Simulation summary

PBEsol on HSE06 geometries gives a vacancy of N in wurtzite GaN [P63mc] (charge +2, spin 1/2, about C3v symmetry, nucleus: Ga with 4 N at 1.94 to 1.95 Å, 3.25 Å from the atom with the most spin) (remark: this charge is never the stable one; rough, as it's sensitive to the k-mesh; the isotropic part lacks core polarization) an isotropic ⁶⁹Ga hyperfine coupling a of 22.8 MHz and an axial ⁶⁹Ga hyperfine coupling b (A∥ = a + 2b) of 1.07 MHz.

HSE06 predicts that Cu_Ga in monoclinic Ga₂O₃ (charge 0, spin 1, on the Ga site with 6 O at a mean 2.00 Å, about Cs symmetry, nucleus: Ga with 6 O at 1.94 to 2.08 Å, 3.04 Å from the atom with the most spin, mean of 2 alike) (remark: the isotropic part lacks core polarization) has an isotropic ⁶⁹Ga hyperfine coupling a of -16.9 MHz and an axial ⁶⁹Ga hyperfine coupling b (A∥ = a + 2b) of 0.42 MHz.